First-principles data

Formula, Space group, Case, Method, Remark, Result, experimental value
SrMoO4, C2/c, -, r2SCAN+D3(BJ)-ATM, -, lowest zone-center optical phonon frequency (negative if imaginary) 71.42 1/cm; ⟨ε∞⟩ 3.576; isotropically averaged refractive index n(λ → ∞) 1.891, SrMoO4 (I41/a): refractive index = 1.91 (at 589 nm)
MgGaBi, F-43m, -, PBEsol, -, lowest zone-center optical phonon frequency (negative if imaginary) 63.00 1/cm, -
Sr4As2ClBr, P2/m, -, PET-MAD-S 1.6 (machine-learned potential), -, lowest zone-center optical phonon frequency (negative if imaginary) 42.56 1/cm, -
In5PAs2Sb2, R3m, -, r²SCAN, "metallic, and in good metals electrons carry most of the heat; the lattice part leaves out scattering by electrons, so may be too high", "lowest zone-center optical phonon frequency (negative if imaginary) 27.54 1/cm; orientation-averaged phonon thermal conductivity at 300 K 10.46 W/m·K; phonon thermal conductivity perpendicular to the c-axis at 300 K 11.32 W/m·K; isotopically pure lattice thermal conductivity κ_pure at 300 K, averaged over x, y and z 10.50 W/m·K", -
CrAs2, P-6m2, -, LDA, -, lowest zone-center optical phonon frequency (negative if imaginary) 171.9 1/cm, -
AgVF6, C2/m, uniaxially strained by +1% along [010], PBEsol, -, lowest zone-center optical phonon frequency (negative if imaginary) -33.86 1/cm, -
RuWO4, I41md, -, PBEsol, -, lowest zone-center optical phonon frequency (negative if imaginary) 137.6 1/cm, -
LiI, P-3m1, uniaxially strained by -1% along [1-100], HSE06+D3, -, lowest zone-center optical phonon frequency (negative if imaginary) 44.45 1/cm, -
Sc6AlN7, Immm, +0.8% equibiaxial strain in (001), r²SCAN, -, lowest zone-center optical phonon frequency (negative if imaginary) -142.2 1/cm, -
Sn2TiS3Se3, P3m1, at 1 GPa, r2SCAN+rVV10, -, lowest zone-center optical phonon frequency (negative if imaginary) 24.38 1/cm, -
W2Ge3, I4/mmm, -, PBEsol, -, lowest zone-center optical phonon frequency (negative if imaginary) 90.50 1/cm, -
Heusler ZrPd2In, -, -, PBEsol, -, lowest zone-center optical phonon frequency (negative if imaginary) 83.11 1/cm, -
TaAs2, P6422, -, PET-OMat-S (machine-learned potential), -, lowest zone-center optical phonon frequency (negative if imaginary) 53.43 1/cm, -
Ti2CuAg3, P-6m2, +1.5% biaxial strain in the (11-20) plane, PBEsol, -, lowest zone-center optical phonon frequency (negative if imaginary) 35.32 1/cm, -
PdPt2Pb2, R-3m, -, PET-OMat-S (machine-learned potential), -, lowest zone-center optical phonon frequency (negative if imaginary) 69.81 1/cm, -
Cu3P, Pm-3m, -, rev-vdW-DF2, -, lowest zone-center optical phonon frequency (negative if imaginary) -60.46 1/cm, -
In5As4Sb, R3m, -0.75% uniaxial strain along [11-20], r²SCAN, -, lowest zone-center optical phonon frequency (negative if imaginary) 28.45 1/cm, -
rhombohedral BaBiO3, -, -, PBEsol, -, lowest zone-center optical phonon frequency (negative if imaginary) -36.58 1/cm, -
Sr2K2NiO2Te2, I4/mmm, -, r²SCAN, not the ground state, lowest zone-center optical phonon frequency (negative if imaginary) 12.61 1/cm, -
Si2CGe, Fmm2, uniaxially strained by -2.4% along [001], HSE06, -, lowest zone-center optical phonon frequency (negative if imaginary) 159.4 1/cm, -
ScBiS3, R3c, "+1.6% uniaxial strain along [1-100], other dimensions held", r²SCAN, -, lowest zone-center optical phonon frequency (negative if imaginary) 44.00 1/cm, -
TiIr5P, P4/mmm, -, PBEsol, -, lowest zone-center optical phonon frequency (negative if imaginary) 106.2 1/cm, -
Co3Ni, Pm-3m, at 4.5 GPa, r²SCAN, -, lowest zone-center optical phonon frequency (negative if imaginary) 193.2 1/cm, -
gamma′-Ni3Al, -, uniaxially strained by -1% along [001], PBEsol, -, lowest zone-center optical phonon frequency (negative if imaginary) 212.3 1/cm, -
BeCdSi2P4, I-4, -, PET-MAD-S 1.6 (machine-learned potential), -, "lowest zone-center optical phonon frequency (negative if imaginary) 106.2 1/cm; orientation-averaged phonon thermal conductivity at 300 K 19.34 W/m·K; phonon thermal conductivity perpendicular to the c-axis at 300 K 20.41 W/m·K; phonon thermal conductivity along the c-axis at 300 K 17.19 W/m·K; isotopically pure lattice thermal conductivity κ_pure at 300 K, averaged over x, y and z 20.17 W/m·K", -
CuNiGe4, R-3m, -, SevenNet-l3i5 (machine-learned potential), -, lowest zone-center optical phonon frequency (negative if imaginary) 40.28 1/cm, -
V5Cu, Cmmm, -, PET-MAD-S 1.6 (machine-learned potential), -, lowest zone-center optical phonon frequency (negative if imaginary) 152.4 1/cm, -
Cs2Cd2SPo2, C2/m, -, r²SCAN, -, lowest zone-center optical phonon frequency (negative if imaginary) 33.51 1/cm, -
Pb4SSe2Te, R3m, "+3% (11-20) biaxial strain, out-of-plane dimension fixed", PET-OMat-S (machine-learned potential), -, lowest zone-center optical phonon frequency (negative if imaginary) 28.88 1/cm, -
ZrTe2, P63mc, -, LDA, -, lowest zone-center optical phonon frequency (negative if imaginary) 19.15 1/cm, -
KZn2BO3Cl2, R32, "+1.5% (0001) biaxial strain, out-of-plane dimension fixed", SevenNet-l3i5 (machine-learned potential), -, lowest zone-center optical phonon frequency (negative if imaginary) 42.29 1/cm, -
FrRbAg2Te2, P-3m1, "[11-20], [1-100] shear strain component = +3.38%", r²SCAN, -, lowest zone-center optical phonon frequency (negative if imaginary) 34.36 1/cm, -